First-principles data

RPBE ΔSCF on r²SCAN+rVV10 geometries predicts that a surface W atom (bonded to 10 W, and to S of the adsorbate; level with the adsorbate-free surface's top heavy atom; one of 2 alike) beside reacted SF6 (split into FS (on W) and 5 × F (on W)) on adsorbate-free W (110) facet (coverage 0.88 per nm²) (remark: its lab check passed, but had no case like this; other products may be lower) has a BE(W 4f7/2) relative to the Fermi edge with single-line experimental calibration of 31.20 eV and a W 4f7/2 BE shift from the substrate signal of -0.19 eV.
r²SCAN-D4//ωB97X-D3(BJ) predicts that gaseous Zr(NH2)(NMe2) (name: amido(dimethylamido)zirconium) (remark: not checked against measurements; a ground state's spin is unsure) has an adiabatic ionization energy of 5.60 eV, a VEA of 0.29 eV and an adiabatic electron affinity EA_ad of 0.38 eV.
ωB97M-V//r²SCAN+rVV10 predicts that trimethoxy(phenyl)silane adsorbed on non-crystalline HfO2 with 6.7 surface OH groups per square nanometer (1.19 nm² cell) (remark: not checked against measurements; includes a surface proton's move; one patch of a glass that a learned potential made) has an adsorption energy of the intact molecule, negative when bound of -1.68 eV.
RPBE//rev-vdW-DF2 predicts that CCHCHO* → CCHCO* + H* on Ir(111) (remark: not checked against measurements) has a ΔEr (each adsorbed species calculated separately) of -0.16 eV.